Compound & Case & Method & Remark & Infrared intensity (per cell, field normal to the surface) [km/mol] \\
\hline
hydrogen-terminated silicon (100)-(2×1) with one hydrogen atom at each end of every dimer & band of the Hf-N stretch of N bonded to two C and Hf (mixed with the rock of CH3 bonded to C; skeletal bend at N bonded to two C and Hf; 3 modes per cell) at the reacting site after the step Si-H* + Hf(NEtMe)4 → Si-Hf(NEtMe)3* + HNEtMe, 1.2 nm² supercell & rev-vdW-DF2 & not checked against measurements; the product may have lower forms & 2.7 \\
amorphous SiO2 with 4.1 OH per nm² & band of the torsion of OH bonded to Si (one mode per cell) at the reacting site before the step O-H* + SiMe3(NMe2) → O-SiMe2(NMe2)* + CH4, 1.5 nm² cell & r2SCAN+rVV10 & not checked against measurements; one small patch, and a learned potential made the glass; less sure, as it couples to atoms that were held & 22 \\